* rutile TiO2 with 1 Be for Ti and 2 F for O in 16 formula units, lowest arrangement found, stress-free, space group P1: r2SCAN+rVV10 (remark: not checked against measurements; the rutile cell is partly reconstructed; the rutile cell can't hold a distortion that may lower it) O character of the VBM 0.96, Ti-projected weight of the conduction band edge 0.95, O-projected weight of the conduction band edge 0.05
* clean (111) surface of copper, Cl atom (bonded to B, and to Cu of the surface; one of 3 alike) of intact adsorbed BCl3, adsorbate coverage of 1.14 per nm²: RPBE ΔSCF on r2SCAN+rVV10 geometries (remark: not checked against measurements) Cl 2p3/2 core-electron binding energy shift (ΔCEBE) relative to Cl bound to B in an isolated BCl₃ molecule once the adsorbate-free substrate's work function is added -2.99 eV
* an isolated pair of neutral Be atoms, lowest electronic state found, head-on collision, by centre-of-mass energy: scalar-relativistic PBE0 (remark: not checked against measurements) apsis of the collision at 1000 eV 0.1266 Å, apsis of the collision at 3000 eV 0.0567 Å
* electron-impact dissociative attachment of TiHCl₂ gas forming TiHCl and Cl⁻: CCSD(T)//ωB97X-D3(BJ) (remark: not checked against measurements) minimum energy thermochemically required for the reaction at 0 K 1.25 eV
* reaction TiBr* + H* → Ti* + HBr* on Al-terminated γ-TiAl(110): rev-vdW-DF2 (remark: this method puts whole depositions too far uphill) reaction energy at infinite separation of the adsorbed species 2.58 eV
* hydroxylated monoclinic ZrO₂(1̄11) surface with a bridging OH density of 4.5 nm⁻², reaction O-Zr(NMe2)3* → O-Zr(NMe2)(NMeCH2)* + HNMe2 (hydrogen transfer between ligands; following O-H* + Zr(NMe2)4 → O-Zr(NMe2)3* + HNMe2; the grafted Zr is bonded to two O of the surface), 1.33 nm² surface cell: transition-state theory on ωB97M-V//r2SCAN+rVV10 (remark: not checked against measurements; the products lie above the transition state) log k (base 10, s⁻¹), 100 °C -9.8, log k (base 10, s⁻¹), 200 °C -5.1, log k (base 10, s⁻¹), 300 °C -2.0, log k (base 10, s⁻¹), 400 °C 0.2
* gas-phase dissociative ionization e⁻ + SbH2(OEt) → SbH2 + OEt⁺ (rearranged) + 2 e⁻: B2GP-PLYP-D3(BJ)//ωB97X-D3(BJ) (remark: not checked against measurements) minimum energy thermochemically required for the reaction at 0 K 9.04 eV
* Mn at the Σ11 (113)[1-10] symmetric tilt grain boundary in fcc Rh, one solute atom per 0.84 nm²: RPBE (remark: the same calculation in r2SCAN missed its lab check) ΔE_seg for the most stable segregation site, bulk Rh substitutional reference (negative = attractive) -0.06 eV
* gas-phase dissociation SH(OEt) → SH + OEt: B2GP-PLYP-D3(BJ)//ωB97X-D3(BJ) (remark: not checked against measurements; a structure keeps a stray imaginary mode) bond strength (BDE, 0 K) 2.47 eV
* theta-Al₂O₃, Cu at an interstitial site (Cuᵢ), ground-state configuration along the migration path: DFT (PBEsol) (remark: not checked against measurements) P_min (q = +1, E_F at VBM), lowest principal value of the elastic dipole tensor P_ij (P > 0 for expansion) 10.1 eV, intermediate principal value of the elastic dipole tensor (positive = expansive) for charge state +1, Fermi level at the VBM 11.5 eV, largest principal value of the elastic dipole tensor in charge state +1 with the Fermi level at the VBM (positive for lattice expansion) 19.2 eV
* bare TiN(100) surface, tricarbonyl(trimethylenemethane)ruthenium adsorbed on a full inhibitor layer of butylphosphonic acid (bound by BuPO3H2 → PC4H10O3* + ½ H2; 5.6 per nm²), less one molecule per cell,, lateral cell area 1.78 nm², under 10 Pa of gas: transition-state theory on optB88-vdW//r2SCAN+rVV10 (remark: not checked against measurements; with estimated vibrations) base-10 logarithm of the equilibrium fractional coverage of the intact adsorbate at 250 °C, without reactions -7.8
* Pbcn-phase Hf₀.₅Zr₀.₅O₂, ε_xx = ε_yy = -3% referred to the polar phase's (001) plane, this phase's own lowest-energy orientation, one SQS realization, Hf₁₆Zr₁₆O₆₄: HSE06 on r2SCAN+rVV10 geometries (remark: not checked against measurements) highest occupied state relative to that of the polar Pca2_1 film (anion alignment) -0.46 eV, E_CBM − E_CBM(polar Pca21 film), aligned at the anions 0.19 eV